Calculated properties

Compound; Symmetry; Method; Refractive index; Birefringence
monoclinic Na2Sr2Ti4VSi2O16(PO4); Pc, no. 7; r2SCAN, of the electrons alone, at long wavelengths; 1.871; 0.083
monoclinic Na2Sn2O3; C2, no. 5; r2SCAN, of the electrons alone, at long wavelengths; 2.216; 0.312